Calculated properties

Task: estimate the LDA result for an antiparallel bilayer of SnS2 in AbC CbA stacking (at -4% biaxial strain, sites lettered from the bottom, anions in capitals) (remark: not checked against measurements).
Answer: ΔE vs. AbC AcB stacking 62.31 meV per unit cell and interlayer distance between facing atomic planes 3.617 Å